Relaxed structures from a DFT study of Si on C's site near the interface of SiO2 on the polar faces of 4H-SiC (model 3)

They can include metastable forms and reference structures, such as a clean host or a free molecule. Learned potentials proposed many of the starting structures, and made any amorphous part.

A periodic cell (C90H8O62Si120, charge +2), relaxed in r2SCAN:
280
Lattice="11.0972 0 0 -0.4268 11.089 0 -0.2774 0.1456 26.3739" pbc="T T T"
C 3.299 7.466 0.52
C 8.039 0.787 0.647
C 4.137 4.498 0.568
C 5.511 9.644 0.641
C 0.044 0.06 0.694
C 5.04 1.526 0.67
C 1.97 2.201 0.68
C 10.133 3.013 0.704
C 7.141 3.761 0.655
C 1.162 5.223 0.713
C 6.319 6.703 0.723
C 0.336 8.166 0.718
C 9.303 5.962 0.769
C 8.492 8.977 0.758
C 2.424 10.417 0.781
Si 9.775 1.263 1.239
Si 3.729 2.761 1.188
Si 2.88 5.735 1.218
Si 4.199 10.885 1.242
Si 6.748 2.027 1.28
Si 0.728 3.503 1.297
Si 8.85 4.24 1.294
Si 5.857 4.978 1.269
Si -0.101 6.456 1.328
Si 8.028 7.199 1.299
Si 5.021 7.936 1.251
Si 2.054 8.635 1.257
Si 10.213 9.441 1.301
Si 7.172 10.186 1.332
Si 1.635 0.568 1.543
C 3.732 2.766 3.132
C 2.897 5.724 3.145
C 2.083 8.627 3.136
C 9.738 1.274 3.182
C 6.733 2.02 3.18
C 0.755 3.503 3.2
C 8.86 4.235 3.198
C 5.865 4.98 3.168
C -0.092 6.464 3.227
C 8.015 7.211 3.197
C 5.02 7.934 3.164
C 10.142 9.409 3.183
C 7.165 10.16 3.214
C 4.171 10.889 3.176
C 1.631 0.579 3.332
Si 0.789 9.862 3.637
Si 6.304 0.3 3.824
Si 8.444 2.508 3.818
Si 5.446 3.259 3.794
Si 2.466 4 3.796
Si 10.566 4.739 3.835
Si 7.577 5.471 3.813
Si 4.592 6.212 3.801
Si 1.623 6.936 3.819
Si 9.715 7.694 3.843
Si 6.727 8.43 3.817
Si 3.754 9.162 3.806
Si 8.879 10.65 3.836
Si 3.353 1.063 3.852
Si 0.316 1.8 3.876
C 6.292 0.299 5.726
C 8.444 2.508 5.724
C 5.464 3.269 5.704
C 2.471 3.994 5.715
C 10.569 4.754 5.738
C 7.57 5.457 5.719
C 4.595 6.211 5.713
C 1.623 6.908 5.735
C 9.664 7.647 5.75
C 6.731 8.422 5.725
C 3.78 9.166 5.726
C 8.825 10.657 5.747
C 3.381 1.107 5.752
C 0.311 1.844 5.77
Si 0.745 9.923 5.803
Si 6.733 2.023 6.347
Si 5.879 4.974 6.348
Si 9.718 1.285 6.388
Si 3.788 2.807 6.371
Si 0.758 3.554 6.389
Si 8.866 4.237 6.354
Si 2.92 5.681 6.377
Si -0.105 6.462 6.391
Si 7.979 7.156 6.371
Si 5.056 7.908 6.373
Si 7.122 10.149 6.374
Si 4.176 10.905 6.384
Si 1.697 0.807 6.516
Si 2.255 8.462 6.505
Si 9.899 9.319 6.529
C 6.72 2.022 8.23
C 8.87 4.251 8.237
C 5.86 4.989 8.236
C 9.716 1.282 8.261
C 3.736 2.785 8.257
C 0.762 3.528 8.281
C 2.883 5.727 8.269
C -0.095 6.483 8.278
C 8.003 7.201 8.259
C 5.008 7.934 8.262
C 2.042 8.67 8.338
C 7.146 10.141 8.264
C 4.157 10.898 8.262
C 1.613 0.608 8.374
C 10.095 9.411 8.382
Si 7.157 3.753 8.848
Si 8.005 0.785 8.877
Si 5.006 1.545 8.887
Si 10.145 3.009 8.89
Si 4.161 4.489 8.912
Si 1.176 5.247 8.934
Si 9.293 5.978 8.899
Si 6.309 6.704 8.893
Si 5.438 9.662 8.903
Si 2.465 10.423 8.947
Si 10.978 0.07 8.963
Si 2.049 2.324 8.982
Si 3.332 7.414 8.973
Si 0.311 8.188 8.981
Si 8.403 8.906 8.987
C 7.995 0.773 10.747
C 7.154 3.76 10.707
C 4.986 1.542 10.767
C 10.143 2.999 10.766
C 4.141 4.498 10.798
C 1.168 5.253 10.827
C 9.31 5.991 10.781
C 6.309 6.719 10.764
C 5.431 9.656 10.782
C 2.447 10.414 10.83
C 10.974 0.073 10.864
C 2.043 2.313 10.869
C 3.295 7.435 10.859
C 0.328 8.216 10.888
C 8.431 8.904 10.878
Si 6.715 2.029 11.306
Si 8.871 4.252 11.334
Si 5.868 4.99 11.337
Si 0.727 3.531 11.448
Si 5.021 7.928 11.425
Si 7.138 10.149 11.424
Si 4.162 10.902 11.42
Si 1.597 0.574 11.471
Si 9.657 1.301 11.455
Si 3.758 2.792 11.509
Si 2.862 5.704 11.511
Si -0.097 6.486 11.497
Si 8.011 7.16 11.479
Si 2.04 8.709 11.526
Si 10.135 9.447 11.552
C 6.707 2.008 13.112
C 8.895 4.264 13.15
C 5.849 4.996 13.147
C 1.597 0.601 13.345
C 0.697 3.532 13.318
C 5.019 7.892 13.287
C 7.126 10.122 13.288
C 4.181 10.896 13.293
C 9.603 1.31 13.373
C -0.072 6.497 13.407
C 8.017 7.116 13.396
C 2.072 8.735 13.446
C 3.788 2.794 13.474
C 2.856 5.686 13.456
C 10.144 9.471 13.503
Si 6.311 0.347 13.802
Si 3.351 1.037 13.948
Si 0.228 1.808 13.874
Si 8.273 2.666 13.888
Si 5.641 3.311 13.923
Si 10.498 4.769 13.919
Si 7.527 5.273 13.916
Si 4.625 6.149 13.895
Si 6.729 8.364 13.882
Si 3.845 9.175 13.994
Si 8.765 10.674 14.032
Si 2.377 3.925 14.077
Si 1.643 7.009 14.064
Si 9.706 7.694 14.053
Si 0.797 10.007 14.099
C 7.156 3.737 15.135
O 6.431 0.57 15.411
O 0.078 1.878 15.482
O 10.178 4.826 15.537
O 4.848 5.948 15.498
H 9.696 7.663 15.533
O 6.685 8.261 15.502
O 3.414 0.853 15.564
O 4.214 9.162 15.617
O 2.038 3.643 15.699
O 1.778 7.217 15.689
O 1.004 10.255 15.735
O 8.44 10.686 15.657
H 7.163 3.73 16.22
Si 5.529 8.758 16.531
Si 7.093 11.117 16.484
Si 2.393 0.175 16.625
Si 1.001 2.655 16.557
Si 10.489 4.889 17.127
Si 4.693 6.05 17.102
Si 1.853 6.761 17.247
O 6.281 9.966 17.306
O 1.696 1.453 17.363
O 7.898 1.227 17.47
O -0.01 3.441 17.539
O 0.564 5.892 17.487
O 3.156 5.859 17.497
O 5.177 7.544 17.532
O 5.506 4.872 17.817
O 2.725 10.528 17.825
O 9.298 5.498 18.038
O 1.825 7.859 18.426
Si 7.596 1.684 18.971
O 7.032 3.193 19.026
Si 5.716 4.109 19.228
O 10.499 7.653 19.425
Si 2.583 10.528 19.441
Si 9.618 6.275 19.457
O 4.459 3.176 19.638
O 6.534 0.683 19.695
Si 0.899 8.225 19.72
O 8.998 1.629 19.776
O 1.154 9.833 19.846
O 3.836 9.611 19.923
O 8.175 6.676 20.035
O 3.073 0.933 20.073
O 5.969 5.223 20.369
O 10.425 5.173 20.353
O 5.886 7.88 20.509
Si 3.852 2.174 20.77
Si 6.765 6.559 20.801
Si 4.781 8.934 21.044
O 1.35 7.614 21.163
Si 6.285 0.599 21.307
Si 9.055 1.702 21.381
O 5.04 1.551 21.684
O 2.916 3.027 21.767
O 9.404 3.196 21.843
Si 10.355 4.496 21.816
O 5.577 10.16 21.768
O 10.144 0.671 21.974
O 7.619 1.22 21.99
O 3.818 8.115 22.045
O 2.801 5.681 22.065
Si 2.472 7.256 22.267
O 0.689 4.138 22.45
O 7.099 6.406 22.387
Si 2.291 4.244 22.608
O 9.649 5.574 22.773
O 8.739 9.633 23.209
Si 8.262 6.007 23.421
Si 9.51 11.049 23.395
O 2.027 7.561 23.841
O -0.114 10.995 24.066
O 2.705 4.198 24.198
O 8.677 7.284 24.313
Si 8.053 8.741 24.368
O 9.06 0.811 24.452
O 7.775 4.931 24.502
O 6.447 8.618 24.482
O 7.193 2.435 24.645
O 5.288 4.09 24.588
O 5.968 11.114 24.645
O 4.137 6.397 24.71
O 3.96 9.118 24.657
Si 3.205 7.709 24.985
Si 3.938 4.817 25.06
Si 5.389 9.68 25.144
Si 7.618 0.987 25.155
Si 6.775 3.874 25.166
Si 0.827 0.403 25.495
O 1.373 1.981 25.647
O 8.513 9.458 25.744
O 1.765 10.578 25.738
H 4.777 1.653 25.945
H 9.882 3.183 25.978
H 0.83 5.363 25.987
H 6.06 6.844 26.001
H 0.044 8.287 25.993
H 9.059 6.119 26.052

A periodic cell (C90H8O62Si120, charge +3, net moment 1 μB), relaxed in r2SCAN:
280
Lattice="11.0972 0 0 -0.4268 11.089 0 -0.2774 0.1456 26.3739" pbc="T T T"
C 3.295 7.476 0.516
C 8.034 0.785 0.643
C 4.139 4.505 0.564
C 5.508 9.646 0.637
C 0.033 0.055 0.689
C 5.041 1.531 0.663
C 1.984 2.177 0.652
C 10.134 3.006 0.7
C 7.143 3.762 0.651
C 1.168 5.212 0.706
C 6.316 6.704 0.719
C 0.332 8.165 0.707
C 8.485 8.974 0.747
C 9.303 5.961 0.762
C 2.427 10.441 0.756
Si 9.756 1.262 1.245
Si 3.742 2.773 1.19
Si 2.881 5.738 1.221
Si 4.209 10.892 1.244
Si 6.75 2.032 1.278
Si 0.712 3.506 1.309
Si 8.845 4.243 1.295
Si 5.859 4.982 1.268
Si -0.106 6.451 1.328
Si 8.023 7.198 1.294
Si 5.019 7.939 1.252
Si 2.041 8.627 1.259
Si 10.194 9.429 1.302
Si 7.167 10.184 1.33
Si 1.598 0.559 1.559
C 3.729 2.768 3.127
C 2.894 5.729 3.143
C 2.077 8.64 3.132
C 9.735 1.273 3.181
C 6.731 2.021 3.177
C 0.756 3.499 3.197
C 8.86 4.235 3.195
C 5.864 4.981 3.166
C -0.092 6.465 3.223
C 8.012 7.211 3.192
C 5.016 7.937 3.162
C 10.136 9.41 3.175
C 7.161 10.16 3.211
C 4.167 10.892 3.171
C 1.623 0.582 3.333
Si 0.774 9.863 3.644
Si 6.302 0.301 3.823
Si 8.44 2.509 3.819
Si 5.446 3.261 3.794
Si 2.468 4.004 3.798
Si 10.564 4.741 3.837
Si 7.575 5.472 3.812
Si 4.593 6.213 3.801
Si 1.622 6.939 3.82
Si 9.711 7.693 3.84
Si 6.725 8.429 3.816
Si 3.753 9.165 3.808
Si 8.872 10.647 3.835
Si 3.352 1.065 3.851
Si 0.309 1.801 3.884
C 6.29 0.3 5.724
C 3.38 1.107 5.749
C 8.443 2.508 5.723
C 5.463 3.269 5.702
C 2.471 3.994 5.713
C 10.57 4.755 5.736
C 7.57 5.458 5.716
C 4.594 6.212 5.711
C 1.625 6.909 5.734
C 9.665 7.646 5.746
C 6.73 8.422 5.723
C 3.779 9.166 5.726
C 8.824 10.656 5.745
C 0.309 1.846 5.771
Si 0.751 9.92 5.81
Si 6.731 2.024 6.345
Si 5.878 4.976 6.346
Si 9.715 1.286 6.387
Si 3.787 2.807 6.369
Si 0.757 3.556 6.388
Si 8.865 4.238 6.352
Si 2.918 5.683 6.376
Si -0.104 6.465 6.388
Si 7.978 7.157 6.368
Si 5.054 7.91 6.372
Si 7.119 10.149 6.371
Si 4.174 10.906 6.382
Si 1.696 0.81 6.512
Si 2.251 8.464 6.515
Si 9.894 9.318 6.523
C 6.72 2.021 8.229
C 8.872 4.251 8.235
C 5.862 4.988 8.235
C 9.716 1.282 8.26
C 3.738 2.784 8.255
C 0.763 3.528 8.28
C 2.885 5.726 8.269
C -0.093 6.482 8.277
C 8.005 7.201 8.256
C 5.01 7.933 8.262
C 2.049 8.664 8.349
C 7.147 10.14 8.262
C 4.157 10.896 8.261
C 1.614 0.606 8.371
C 10.1 9.411 8.377
Si 7.158 3.752 8.845
Si 8.005 0.784 8.874
Si 5.007 1.543 8.885
Si 10.147 3.008 8.887
Si 4.163 4.489 8.91
Si 1.179 5.247 8.932
Si 9.295 5.977 8.896
Si 6.31 6.704 8.89
Si 5.438 9.66 8.901
Si 2.466 10.42 8.947
Si 10.98 0.07 8.959
Si 2.051 2.323 8.98
Si 3.333 7.413 8.977
Si 0.315 8.187 8.981
Si 8.405 8.905 8.982
C 7.996 0.772 10.745
C 7.156 3.76 10.706
C 4.987 1.542 10.767
C 10.144 2.999 10.765
C 4.142 4.497 10.798
C 1.17 5.253 10.827
C 9.312 5.991 10.78
C 6.311 6.718 10.763
C 5.432 9.655 10.781
C 2.448 10.414 10.83
C 10.976 0.072 10.861
C 2.045 2.313 10.867
C 3.297 7.433 10.863
C 0.329 8.216 10.888
C 8.434 8.903 10.875
Si 6.715 2.03 11.306
Si 8.87 4.254 11.333
Si 5.869 4.991 11.336
Si 0.727 3.532 11.449
Si 5.021 7.927 11.427
Si 7.137 10.149 11.423
Si 4.162 10.902 11.421
Si 1.597 0.575 11.473
Si 9.656 1.302 11.455
Si 3.759 2.792 11.51
Si 2.864 5.704 11.515
Si -0.096 6.488 11.499
Si 8.011 7.161 11.479
Si 2.042 8.708 11.528
Si 10.136 9.447 11.553
C 6.71 2.006 13.112
C 8.9 4.261 13.149
C 5.854 4.994 13.147
C 1.599 0.601 13.345
C 0.699 3.531 13.317
C 5.023 7.888 13.289
C 7.13 10.117 13.287
C 4.184 10.893 13.294
C 9.605 1.307 13.37
C -0.068 6.496 13.409
C 8.023 7.112 13.398
C 2.076 8.733 13.447
C 3.792 2.792 13.475
C 2.859 5.682 13.458
C 10.147 9.47 13.502
Si 6.311 0.345 13.808
Si 0.228 1.81 13.88
Si 8.269 2.67 13.897
Si 5.641 3.311 13.929
Si 10.5 4.772 13.927
Si 7.527 5.273 13.924
Si 4.626 6.148 13.903
Si 6.729 8.362 13.889
Si 3.351 1.036 13.955
Si 3.846 9.174 14.001
Si 8.764 10.673 14.038
Si 2.377 3.925 14.085
Si 1.646 7.011 14.072
Si 9.708 7.696 14.06
Si 0.798 10.008 14.106
C 7.156 3.739 15.14
O 6.437 0.57 15.412
O 0.075 1.879 15.484
O 10.173 4.825 15.539
O 4.855 5.943 15.502
H 9.697 7.664 15.54
O 6.689 8.259 15.505
O 3.416 0.85 15.567
O 4.22 9.161 15.619
O 2.036 3.64 15.701
O 1.782 7.221 15.691
O 1.006 10.256 15.738
O 8.442 10.685 15.659
H 7.162 3.732 16.225
Si 5.533 8.756 16.538
Si 7.096 11.117 16.491
Si 2.394 0.173 16.633
Si 0.998 2.654 16.564
Si 10.487 4.89 17.133
Si 4.696 6.047 17.108
Si 1.855 6.761 17.252
O 6.284 9.966 17.309
O 1.695 1.451 17.366
O 7.901 1.231 17.47
O -0.015 3.44 17.541
O 0.566 5.89 17.482
O 3.157 5.856 17.494
O 5.179 7.541 17.535
O 5.509 4.868 17.819
O 2.728 10.527 17.829
O 9.297 5.502 18.039
O 1.827 7.859 18.428
Si 7.6 1.685 18.973
O 7.035 3.193 19.029
Si 5.718 4.107 19.232
O 10.498 7.655 19.423
Si 2.584 10.528 19.447
Si 9.616 6.279 19.459
O 4.46 3.175 19.64
O 6.542 0.681 19.697
Si 0.897 8.227 19.72
O 9.005 1.632 19.776
O 1.154 9.834 19.849
O 3.837 9.611 19.927
O 8.174 6.68 20.038
O 3.075 0.932 20.078
O 5.969 5.222 20.372
O 10.424 5.176 20.353
O 5.882 7.878 20.513
Si 3.858 2.173 20.773
Si 6.764 6.559 20.801
Si 4.781 8.935 21.048
O 1.348 7.612 21.163
Si 6.291 0.597 21.308
Si 9.059 1.706 21.379
O 5.048 1.552 21.686
O 2.922 3.025 21.775
O 9.405 3.198 21.848
Si 10.357 4.498 21.815
O 5.58 10.159 21.773
O 10.153 0.676 21.975
O 7.628 1.213 21.994
O 2.805 5.682 22.07
O 3.816 8.12 22.054
Si 2.471 7.257 22.263
O 7.1 6.408 22.388
O 0.691 4.137 22.451
Si 2.292 4.245 22.604
O 9.656 5.577 22.777
O 8.723 9.633 23.199
Si 8.266 6.009 23.417
Si 9.497 11.044 23.382
O 2.023 7.561 23.842
O -0.123 10.974 24.066
O 2.701 4.199 24.202
O 8.673 7.285 24.316
Si 8.041 8.738 24.359
O 9.068 0.808 24.457
O 7.779 4.934 24.503
O 6.435 8.615 24.481
O 7.199 2.436 24.644
O 5.289 4.088 24.587
O 5.967 11.116 24.643
O 4.141 6.401 24.712
O 3.946 9.129 24.663
Si 3.205 7.709 24.976
Si 7.619 0.987 25.148
Si 3.939 4.82 25.052
Si 5.384 9.683 25.137
Si 6.778 3.876 25.158
Si 0.788 0.389 25.494
O 1.413 1.961 25.661
O 8.505 9.46 25.735
O 1.783 10.634 25.746
H 4.78 1.659 25.937
H 9.879 3.18 25.975
H 0.834 5.351 25.981
H 9.056 6.119 26.046
H 6.055 6.846 25.997
H 0.034 8.28 25.982

A periodic cell (C90H8O62Si120, charge +4), relaxed in r2SCAN:
280
Lattice="11.0972 0 0 -0.4268 11.089 0 -0.2774 0.1456 26.3739" pbc="T T T"
C 3.299 7.47 0.511
C 8.036 0.783 0.64
C 7.142 3.759 0.647
C 4.14 4.5 0.561
C 5.509 9.644 0.634
C 0.037 0.052 0.69
C 5.042 1.528 0.661
C 1.989 2.178 0.657
C 10.134 3.004 0.696
C 1.17 5.207 0.702
C 6.316 6.701 0.714
C 0.334 8.158 0.704
C 8.485 8.968 0.743
C 9.303 5.957 0.758
C 2.428 10.434 0.758
Si 9.756 1.26 1.24
Si 3.744 2.77 1.191
Si 2.883 5.734 1.215
Si 5.02 7.937 1.246
Si 4.21 10.89 1.24
Si 6.75 2.03 1.273
Si 0.71 3.501 1.306
Si 8.842 4.239 1.289
Si 5.858 4.978 1.263
Si -0.108 6.446 1.323
Si 8.022 7.193 1.29
Si 2.046 8.62 1.251
Si 10.198 9.427 1.295
Si 7.166 10.186 1.326
Si 1.601 0.55 1.563
C 3.732 2.767 3.128
C 2.896 5.726 3.14
C 2.079 8.638 3.129
C 9.735 1.273 3.179
C 6.732 2.021 3.175
C 0.756 3.497 3.195
C 8.86 4.234 3.192
C 5.864 4.98 3.163
C -0.092 6.462 3.219
C 8.012 7.209 3.189
C 5.017 7.935 3.159
C 10.135 9.409 3.177
C 7.162 10.159 3.208
C 4.168 10.892 3.17
C 1.623 0.58 3.345
Si 0.775 9.851 3.632
Si 6.303 0.302 3.819
Si 8.439 2.509 3.816
Si 5.447 3.261 3.792
Si 2.468 4.003 3.796
Si 10.562 4.739 3.833
Si 7.574 5.471 3.808
Si 4.593 6.213 3.797
Si 1.622 6.933 3.814
Si 9.708 7.688 3.835
Si 6.725 8.429 3.811
Si 3.756 9.165 3.803
Si 8.87 10.65 3.833
Si 3.355 1.067 3.852
Si 0.305 1.801 3.885
C 6.29 0.303 5.721
C 8.443 2.511 5.721
C 5.464 3.271 5.701
C 2.47 3.997 5.712
C 10.569 4.756 5.734
C 7.57 5.46 5.714
C 4.595 6.214 5.709
C 1.624 6.914 5.729
C 9.665 7.65 5.742
C 6.731 8.424 5.72
C 3.784 9.168 5.722
C 8.82 10.661 5.743
C 3.38 1.11 5.75
C 0.307 1.848 5.772
Si 0.747 9.928 5.81
Si 6.732 2.026 6.343
Si 8.865 4.24 6.35
Si 5.88 4.977 6.344
Si 9.713 1.29 6.386
Si 3.789 2.811 6.369
Si 0.758 3.559 6.388
Si 2.922 5.684 6.373
Si -0.103 6.466 6.386
Si 7.978 7.158 6.365
Si 5.058 7.909 6.369
Si 7.117 10.151 6.369
Si 4.176 10.908 6.381
Si 1.697 0.816 6.516
Si 2.261 8.464 6.502
Si 9.887 9.323 6.516
C 6.721 2.024 8.228
C 8.871 4.254 8.234
C 5.862 4.992 8.234
C 9.715 1.286 8.26
C 3.738 2.788 8.255
C 0.763 3.532 8.28
C 2.884 5.73 8.267
C -0.093 6.486 8.275
C 8.005 7.204 8.254
C 5.01 7.936 8.259
C 2.044 8.673 8.337
C 7.146 10.144 8.26
C 4.158 10.9 8.26
C 1.614 0.612 8.373
C 10.101 9.418 8.372
Si 7.158 3.755 8.842
Si 8.004 0.787 8.873
Si 5.008 1.546 8.884
Si 10.147 3.012 8.886
Si 4.164 4.492 8.909
Si 1.179 5.251 8.931
Si 9.296 5.98 8.894
Si 6.311 6.706 8.889
Si 5.438 9.662 8.9
Si 2.466 10.426 8.945
Si 10.979 0.076 8.958
Si 2.052 2.329 8.98
Si 3.334 7.417 8.971
Si 0.315 8.19 8.977
Si 8.403 8.908 8.977
C 7.995 0.776 10.744
C 7.155 3.764 10.705
C 4.986 1.546 10.766
C 10.144 3.002 10.765
C 4.142 4.502 10.797
C 1.17 5.258 10.827
C 9.313 5.995 10.78
C 6.312 6.723 10.762
C 5.431 9.658 10.78
C 2.447 10.419 10.828
C 10.976 0.076 10.861
C 2.045 2.318 10.867
C 3.296 7.439 10.859
C 0.329 8.221 10.886
C 8.436 8.907 10.872
Si 6.714 2.036 11.305
Si 8.867 4.259 11.332
Si 5.868 4.996 11.336
Si 5.019 7.931 11.427
Si 7.135 10.155 11.422
Si 4.161 10.907 11.421
Si 1.596 0.58 11.474
Si 9.654 1.308 11.456
Si 3.759 2.798 11.511
Si 0.726 3.538 11.45
Si 2.863 5.709 11.515
Si -0.096 6.493 11.502
Si 8.011 7.165 11.479
Si 2.041 8.714 11.527
Si 10.137 9.452 11.554
C 6.712 2.007 13.112
C 8.901 4.26 13.148
C 5.857 4.995 13.147
C 1.6 0.605 13.345
C 0.699 3.534 13.317
C 5.023 7.888 13.288
C 7.132 10.115 13.284
C 4.185 10.895 13.293
C 9.605 1.308 13.371
C -0.065 6.499 13.413
C 8.027 7.112 13.399
C 2.077 8.738 13.443
C 3.795 2.794 13.475
C 2.86 5.684 13.457
C 10.149 9.472 13.501
Si 6.308 0.348 13.813
Si 0.226 1.816 13.887
Si 8.263 2.679 13.906
Si 5.639 3.316 13.936
Si 10.497 4.777 13.936
Si 7.525 5.279 13.932
Si 4.624 6.15 13.912
Si 6.726 8.364 13.895
Si 3.349 1.039 13.962
Si 3.845 9.178 14.006
Si 8.761 10.676 14.045
Si 2.375 3.931 14.092
Si 1.649 7.02 14.079
Si 9.708 7.702 14.07
Si 0.798 10.014 14.112
C 7.153 3.747 15.145
O 6.444 0.574 15.414
O 0.073 1.887 15.489
O 10.151 4.814 15.54
O 4.855 5.936 15.505
H 9.696 7.67 15.548
O 6.685 8.254 15.508
O 3.417 0.849 15.57
O 4.223 9.167 15.617
O 2.038 3.642 15.701
O 1.806 7.241 15.69
O 1.005 10.261 15.738
O 8.441 10.681 15.661
H 7.158 3.741 16.23
Si 5.53 8.755 16.545
Si 7.098 11.118 16.5
Si 2.396 0.175 16.642
Si 0.999 2.659 16.573
Si 10.478 4.895 17.135
Si 4.689 6.041 17.116
Si 1.856 6.767 17.252
O 6.283 9.964 17.309
O 1.697 1.455 17.366
O 0.549 5.915 17.438
O 7.905 1.232 17.471
O -0.007 3.453 17.546
O 3.148 5.846 17.488
O 5.166 7.54 17.534
O 5.507 4.867 17.825
O 2.727 10.523 17.832
O 9.291 5.502 18.043
O 1.83 7.853 18.436
Si 7.602 1.685 18.978
O 7.034 3.191 19.025
Si 5.718 4.103 19.239
O 10.498 7.652 19.42
Si 9.612 6.279 19.466
Si 2.583 10.525 19.454
O 4.459 3.172 19.643
O 6.547 0.676 19.697
Si 0.894 8.225 19.725
O 9.007 1.634 19.776
O 1.152 9.831 19.849
O 3.835 9.607 19.928
O 8.17 6.681 20.042
O 3.075 0.93 20.079
O 5.971 5.217 20.379
O 10.421 5.173 20.352
O 5.876 7.873 20.511
Si 3.859 2.168 20.776
Si 6.761 6.558 20.805
Si 4.779 8.931 21.05
O 1.343 7.609 21.167
Si 6.293 0.59 21.309
Si 9.06 1.704 21.38
O 5.051 1.547 21.686
O 2.925 3.018 21.781
Si 10.355 4.494 21.815
O 5.58 10.153 21.776
O 9.399 3.197 21.852
O 10.159 0.679 21.974
O 7.633 1.202 21.996
O 2.804 5.677 22.07
O 3.813 8.117 22.057
Si 2.469 7.251 22.261
O 0.688 4.13 22.449
O 7.099 6.415 22.393
Si 2.289 4.239 22.602
O 9.656 5.573 22.778
O 8.733 9.63 23.201
Si 8.267 6.009 23.415
Si 9.505 11.043 23.378
O 2.024 7.553 23.843
O -0.115 10.972 24.064
O 2.694 4.198 24.204
O 8.682 7.281 24.319
Si 8.053 8.734 24.356
O 9.077 0.798 24.463
O 7.774 4.941 24.507
O 6.447 8.617 24.488
O 7.213 2.438 24.64
O 5.286 4.073 24.586
O 5.968 11.118 24.642
O 4.149 6.394 24.712
O 3.952 9.123 24.661
Si 3.939 4.814 25.043
Si 3.21 7.703 24.966
Si 7.624 0.986 25.139
Si 5.387 9.683 25.129
Si 6.778 3.874 25.15
Si 0.799 0.38 25.49
O 1.436 1.944 25.672
O 8.519 9.451 25.741
O 1.783 10.61 25.748
H 4.779 1.658 25.935
H 9.88 3.177 25.97
H 0.837 5.344 25.976
H 9.055 6.117 26.042
H 6.056 6.843 25.992
H 0.038 8.271 25.979
